DFT results

Mg1 O2 Zn1 (space group P3m1), pressurized to 2.5 GPa / PBE / unit-cell parameter a 3.258 Å / length of lattice vector c 10.46 Å / density 4.201 g/cm^3 / ⟨d_NN⟩ 1.982 Å / minimum first-shell coordination distance d_min of O 1.971 Å / largest O–ligand distance in the first coordination shell 1.999 Å